With r2SCAN+rVV10, we obtain for single Cu atom on freestanding monolayer 1H-WS$_2$ with a V_W defect (remark: not checked against measurements; leaving the opening costs more) an activation energy for penetration of the sheet from the site where it lands of 0.09 eV.
With RPBE on rev-vdW-DF2 geometries, we obtain for one Sb atom on free-standing pristine monolayer 1H-TaS2 (remark: not checked against measurements) an activation energy for penetration of the sheet from the site where it lands of 4.99 eV.
Calculations on one iridium atom on an unsupported 1T-TiS$_2$ monolayer with two sulfur vacancies, one on each side, at the closest possible distance with r2SCAN+rVV10 (remark: not checked against measurements; the empty opening is metastable; assumes that the spin changes freely) yield an activation energy for penetration of the sheet from the site where it lands of 0.96 eV and an energy barrier for passing through the monolayer from its lowest-energy site of 1.12 eV.
Calculations on one Ga atom on free-standing monolayer 1H-MoSe2 with two neighbouring empty Se columns with r2SCAN+rVV10 (remark: not checked against measurements; leaving the opening costs more) yield an activation energy for penetration of the sheet from the site where it lands of 0.12 eV.
Calculations on Mn (single atom) / free-standing pristine hexagonal SiO$_2$ bilayer with rev-vdW-DF2 on r2SCAN+rVV10 geometries (remark: not checked against measurements) yield an activation energy for penetration of the sheet from the site where it lands of 1.00 eV.
Calculations on one Fe atom on free-standing graphene with a six-atom hole (one ring) whose 6 rim atoms each carry one H with HSE06+rVV10 on r2SCAN+rVV10 geometries (remark: not checked against measurements; a lower path may be missing) yield an activation energy for penetration of the sheet from the site where it lands of 1.41 eV.
With HSE06+rVV10 on r2SCAN+rVV10 geometries, we obtain for isolated Al atom on free-standing monolayer h-BN with a four-atom hole (one N and its 3 neighbours) passivated by one H on each of its 6 rim atoms (remark: not checked against measurements) an activation energy for penetration of the sheet from the site where it lands of 0.99 eV.
With r2SCAN+rVV10, we obtain for Sn adatom on free-standing 1L 1H-WS$_2$ with one top-face S atom exchanged for O (remark: not checked against measurements; assumes that the spin changes freely) an E$_a$ for penetration of the sheet from above, from the landing site of 6.90 eV and a through-sheet diffusion barrier from below, starting at the landing site of 6.82 eV.
With rev-vdW-DF2 on r2SCAN+rVV10 geometries, we obtain for single Ni adatom on free-standing pristine graphene (remark: not checked against measurements) an activation energy for penetration of the sheet from the site where it lands of 8.19 eV.
With RPBE on r2SCAN+rVV10 geometries, we obtain for single Pt atom on freestanding 1H-MoSe$_2$ monolayer with two adjacent Se column vacancies (four Se atoms missing) (remark: not checked against measurements; leaving the opening costs more) an activation energy for penetration of the sheet from the site where it lands of 0.28 eV.
With r2SCAN+rVV10, we obtain for a single Co adatom on free-standing monolayer h-BN with one B monovacancy under 2% biaxial tensile strain (remark: not checked against measurements; leaving the opening costs more) an activation energy for penetration of the sheet from the site where it lands of 0.13 eV.
With r2SCAN+rVV10, we obtain for Ti (single atom) / free-standing pristine hexagonal SiO$_2$ bilayer (remark: not checked against measurements) an activation energy for penetration of the sheet from the site where it lands of 0.53 eV.
Calculations on one Y atom on free-standing monolayer 1H-MoS2 with a vacancy of one Mo and three of its S neighbours (cut from the upper face) with rev-vdW-DF2 on r2SCAN+rVV10 geometries (remark: not checked against measurements; assumes that the spin changes freely; leaving the opening costs more) yield an E$_a$ for penetration of the sheet from above, from the landing site of 0.73 eV and a through-sheet diffusion barrier from below, starting at the landing site of 0.54 eV.
With RPBE on r2SCAN+rVV10 geometries, we obtain for isolated Cr atom on substrate-free 1H-WS$_2$ single layer with a same-side S vacancy pair on nearest-neighbour sites of the upper face (remark: not checked against measurements; assumes that the spin changes freely) an E$_a$ for penetration of the sheet from above, from the landing site of 3.36 eV and a through-sheet diffusion barrier from below, starting at the landing site of 2.10 eV.
Calculations on Ca on free-standing graphene with an O_4 divacancy (O substituting rim carbons) with r2SCAN+rVV10 (remark: not checked against measurements) yield an activation energy for penetration of the sheet from the site where it lands of 1.76 eV.
Calculations on a single Rh adatom on free-standing graphene with a divacancy whose reconstruction gives three five-membered and three seven-membered rings with rev-vdW-DF2 on r2SCAN+rVV10 geometries (remark: not checked against measurements) yield an activation energy for penetration of the sheet from the site where it lands of 3.31 eV.
Calculations on one cobalt atom on free-standing graphene with a six-atom hole (one ring) whose 6 rim atoms each carry one hydrogen atom with rev-vdW-DF2 on r2SCAN+rVV10 geometries (remark: not checked against measurements; assumes that the spin changes freely) yield an activation energy for penetration of the sheet from the site where it lands of 0.62 eV.
Calculations on one Sr atom on free-standing pristine monolayer GaS with r2SCAN+rVV10 (remark: not checked against measurements; a trap on the path costs more to leave) yield an activation energy for penetration of the sheet from the site where it lands of 3.16 eV.
With RPBE on r2SCAN+rVV10 geometries, we obtain for isolated Co atom on defective free-standing ML GaSe (one V_Se, upper face) (remark: not checked against measurements; a trap on the path costs more to leave; from below, a trap on the path costs more to leave; leaving the opening costs more) an E$_a$ for penetration of the sheet from above, from the landing site of 1.03 eV and a through-sheet diffusion barrier from below, starting at the landing site of 0.18 eV.
Calculations on one Ir atom on free-standing monolayer h-BN with a single N vacancy with rev-vdW-DF2 on r2SCAN+rVV10 geometries (remark: not checked against measurements; leaving the opening costs more) yield an E$_a$ for penetration of the sheet from above, from the landing site of 4.05 eV and a through-sheet diffusion barrier from below, starting at the landing site of 4.05 eV.
With HSE06-D3(BJ) on r2SCAN+rVV10 geometries, we obtain for atomic boron (one atom) on a pristine freestanding monolayer h-BN nanosheet (remark: r2SCAN+rVV10 missed the one such barrier measured; bonds of the sheet break open; the atom probably desorbs more easily than it passes; changing places with one of the sheet's atoms may be far easier; partly strain, at r2SCAN+rVV10's lattice constant) a barrier to cross the sheet from the site where it first adsorbs of 2.05 eV.
With rev-vdW-DF2 on r2SCAN+rVV10 geometries, we obtain for one Ti atom on free-standing pristine monolayer h-BN, at 4% biaxial tension (remark: not checked against measurements; assumes that the spin changes freely) an activation energy for penetration of the sheet from the site where it lands of 2.98 eV.
Calculations on isolated Mn atom on free-standing monolayer h-BN with a four-atom hole (one N and its 3 neighbours) passivated by one H on each of its 6 rim atoms with RPBE on r2SCAN+rVV10 geometries (remark: not checked against measurements) yield an activation energy for penetration of the sheet from the site where it lands of 1.31 eV.
Calculations on single cadmium atom on free-standing graphene with a triple vacancy with HSE06+rVV10 on r2SCAN+rVV10 geometries (remark: not checked against measurements; a trap on the path costs more to leave; leaving the opening costs more) yield an activation energy for penetration of the sheet from the site where it lands of 0.19 eV.